Calculated properties

| formula | symmetry | system | functional | remark | result | experimental value |
|---|---|---|---|---|---|---|
| Cr₂AlC/4H-SiC(0001̄) metal-semiconductor junction | - | - | r2SCAN | - | interfacial energy per unit area (γ_int) 1.74 J m⁻² | - |
| chalcopyrite copper aluminium diselenide | - | on the r2SCAN structure | G₀W₀@PBE | - | calculated energy band gap 2.3 eV | band gap 2.67 eV (direct) |
| amorphous Sc0.7Y0.3O1.5 on GaN | - | - | r2SCAN with hybrid band edges | a learned potential made the glass; this method failed a lab check: barrier for electrons | ΔE_c (Sc₀.₇Y₀.₃O₁.₅ relative to GaN) 1.901 eV | - |
| F4̄3m SiGe(110) grown on I4̄2d CuGaSe₂(110) | - | - | r2SCAN+rVV10 with HSE06 band edges | not checked against measurements | conduction band lineup (SiGe measured from CuGaSe₂) 0.30 eV | - |
| Sm3NS3 | Pnma | - | r2SCAN | - | E_form -2.2 eV atom⁻¹ | - |
| Cu₂AuSbS₄ | I4̄2m, No. 121 | holes | HSE06+SOC | - | Seebeck coefficient α for a doping density of 1e+18/cm³ at 600 K 59 μV K⁻¹; Seebeck coefficient α for a doping density of 1e+19/cm³ at 600 K 412 μV K⁻¹; Seebeck coefficient α for a doping density of 1e+20/cm³ at 600 K 252 μV K⁻¹; Seebeck coefficient α for a doping density of 1e+21/cm³ at 600 K 109 μV K⁻¹ | - |
| amorphous Co82Nb11Y7 | - | - | r2SCAN | a learned potential made the glass; the density missed its lab check | mean coordination by solid-angle shells 12.270; mean bond length by solid-angle shells 2.626 Å | - |
| hexagonal antiperovskite Ba₃SbN | - | Tm on the Ba site, in the growth that favours it most | r2SCAN+rVV10 with HSE06 band edges | further charges may be stable | midgap formation energy 1.43 eV | - |